First-principles data

Calculations on Mg4S2SeTe (P3m1) with DFT-r2SCAN yield a computed energy gap of 2.01 eV.
Calculations on MgCd4S4Se (Imm2, orthorhombic) with PBE0 yield a computed energy gap of 2.92 eV.
Calculations on Cu2NiSn (P4/nmm) (on the lattice of Ag2NiSn) with HSE12 (remark: doubtful: it relaxed to a cell whose proportions differ from the given one's by over 8%) yield a computed energy gap of 0.00 eV.
With sX-LDA, we obtain for Sr2ZnO3 (strontium zinc oxide) (P-3m1, trigonal) a computed energy gap of 4.30 eV.
With DFT-HSE06, we obtain for Mg2AuGaSe4 (I-42m) a computed energy gap of 1.88 eV.
Calculations on PtHgF6 (platinum mercury fluoride) (R-3, rhombohedral) with WC yield a computed energy gap of 2.02 eV.
Calculations on SrPd3Ge (Imma) with DFT-r2SCAN yield a computed energy gap of 0.00 eV.
With DFT-r2SCAN, we obtain for In4GaP4As (R3m, rhombohedral) a computed energy gap of 0.49 eV.